bare tungsten(110), reaction Hf(NMe2)4 → C8H23HfN4* + H* (by C-H scission; Hf(NMe2)4 = tetrakis(dimethylamido)hafnium) at a full inhibitor layer of isopropanol (bound by iPrOH → C3H7O* + ½ H2; 4.0 per nm²), less one molecule per cell,, simulation cell cross-section 1.48 nm² by optB88-vdW//r2SCAN+rVV10 (remark: not checked against measurements) => ΔE, separated reactants → adsorbed products -0.69 eV
a-In-Ga-O (cation ratio In:Ga = 1:1), O atom (neighbours Ga at 2.02 Å (which has 5 O), In at 2.07 Å (5 O), In at 2.10 Å (5 O)), no defects, quench #1, broadening = 1 eV, energy calibrated to expt. ZnO peak by r2SCAN with half a core hole (remark: such values missed their lab check; a learned potential made the glass) => oxygen K-edge absorption peak energy (5th of 5 peaks) 542.2 eV
*SiFCH3 → *SiCH3 + *F on t-MoSi2(112) (tetragonal phase, Si-terminated) by harmonic transition-state theory on rev-vdW-DF2 (remark: this method missed its lab check on barriers) => log10 k_f(200 °C) in s⁻¹ 5.5, log10 k_f(300 °C) in s⁻¹ 6.8, log10 k_f(400 °C) in s⁻¹ 7.6
gaseous MoCp(NH2), name: amido(cyclopentadienyl)molybdenum by binary-encounter-Bethe (BEB) theory on Hartree-Fock orbitals with an ωB97M-V threshold (remark: not checked against measurements; Hartree-Fock's electronic state may differ from DFT's) => σ_max (total electron-impact ionization) 19.4 Å², position of the maximum in the electron ionisation cross-section 72 eV
elementary step CH2NH2* + * → CH2* + NH2* on Si-terminated NbSi2(10-12) by harmonic transition-state theory on RPBE//rev-vdW-DF2 => log10 k_f(200 °C) in s⁻¹ 2.0, log10 k_f(300 °C) in s⁻¹ 4.1, log10 k_f(400 °C) in s⁻¹ 5.6, lg(k_rev/s⁻¹) at 300 °C, site-normalised, unit coverages -4.5
Mo((CH3)3CN)(N(CH3)2)(ads) → Mo(N(CH3)2)(ads) + (CH3)3CN(ads) on Mo(110) by harmonic transition-state theory on RPBE//rev-vdW-DF2 (remark: no saddle was found on the path) => log10 k_f(200 °C) in s⁻¹ 12.2, log10 k_f(300 °C) in s⁻¹ 12.5, log10 k_f(400 °C) in s⁻¹ 12.7, lg(k_rev/s⁻¹) at 300 °C, site-normalised, unit coverages 9.2
interstitial O in amorphous InGaZnO4, at a site where it rests at charge 0 as a peroxide ion, with O bonded to In at 2.15 Å, Ga at 2.20 Å, In at 2.30 Å, and O bonded to Ga at 1.95 Å, Zn at 2.13 Å, Fermi level at the conduction band minimum, against ½O2 by HISS (remark: a learned potential made the glass; not checked against measurements, and a related check on crystals missed; one site in one model) => E^f (q = 0) 0.77 eV
D019 MgCd3 in P63/mmc, r2SCAN structure by r2SCAN with spin–orbit coupling => areal ballistic conductance for transport normal to the (0001) plane 0.567 ×10¹⁵ S/m², areal ballistic conductance for transport normal to the (10-10) plane 0.563 ×10¹⁵ S/m², areal ballistic conductance for transport normal to the (11-20) plane 0.574 ×10¹⁵ S/m², areal ballistic conductance for transport normal to the (10-11) plane 0.587 ×10¹⁵ S/m²
Ca/Hf co-doped rocksalt GaN with 4.17% Ca and 4.17% Hf on the cation sites, no applied stress, one SQS realization with cell contents Ga44Ca2Hf2N48 by HSE06 on r2SCAN+rVV10 geometries (remark: not checked against measurements) => valence band offset relative to the wurtzite phase (anion-aligned) 0.22 eV, CBO with respect to the wurtzite phase (anion-aligned, positive if higher than in wurtzite) -1.04 eV
gas-phase dissociation SeEtF⁺ → SeF + C2H5⁺ by ωB97M-V//ωB97X-D3(BJ) (remark: not checked against measurements) => dissociation energy at 0 K 1.85 eV
amorphous SiO2 with 4.1 OH per nm², reaction O-H* + Si2Cl6 → O-Si(SiCl3)Cl2* + HCl at a full inhibitor layer of (dimethylamino)trimethylsilane (bound by SiMe3(NMe2) + H* → SiC3H9* + C2H7N; 2.8 per nm²), less one molecule per cell,, 1.45 nm² cell, gas at 10 Pa by transition-state theory on HSE06-D3(BJ)//r2SCAN+rVV10 (remark: not checked against measurements; one patch of a glass that a learned potential made; the slab has a lower form; with estimated vibrations) => log10 of the net turnover frequency in s⁻¹ at 250 °C, neglecting competing reactions -7.6, log10 of the net turnover frequency in s⁻¹ at 400 °C, neglecting competing reactions -6.3, log10 of the net turnover frequency in s⁻¹ at 550 °C, neglecting competing reactions -5.3
bare RuAl (110) substrate, surface Ru atom (bonded to 6 Al and 4 Ru, and to O of the adsorbate; 0.1 Å above the adsorbate-free surface's top heavy atom) beside intact adsorbed SiMe3(OMe), at a coverage of 1.00/nm² by RPBE ΔSCF on r2SCAN+rVV10 geometries (remark: its lab check passed, but had no case like this; at best metastable, as a reacted form is lower) => Ru 3d5/2 core-level shift with respect to the substrate line 0.06 eV
reaction Ni(acac)2* → Ni(CH3C(O)CC(CH3)O)(acac)* + H* on Al/Ni-terminated NiAl(110) precovered with 12.2 Al per nm², 1.64 nm² cell, acac: acetylacetonate by rev-vdW-DF2 (remark: this method missed its lab check on clean surfaces' barriers) => transition-state energy relative to the gas-phase reactant -1.95 eV
aqueous species MoF(OH)3(H2O)2⁻, octahedral, S = 3/2 by ωB97M-V/SMD//B3LYP-D4 with no outer waters => Mo IAO atomic charge 1.44 e, IAO charge on the F ligand -0.71 e, mean IAO partial charge on the OH ligands -0.67 e, average net charge per water ligand from IAO population analysis 0.15 e, IAO partial charge of the most positively charged hydrogen atom 0.434 e, integrated spin density on Mo 2.78
zinc blende GaN with Sc on 12.5% of the cation sites, stress-free, one quasi-random Ga42Sc6N48 cell by r2SCAN+rVV10 => mean q_B(Ga) 1.64 e, mean q_B(Sc) 1.89 e, mean q_B(N) -1.67 e
wurtzite Al0.75Sc0.25N with La on 16.7% of the cation sites, (0001) film at +2% biaxial strain, one quasi-random Al28Sc12La8N48 cell by r2SCAN meta-GGA (remark: not checked against measurements) => static dielectric constant perpendicular to c at fixed strain 13.41, static dielectric constant along c at fixed strain 17.28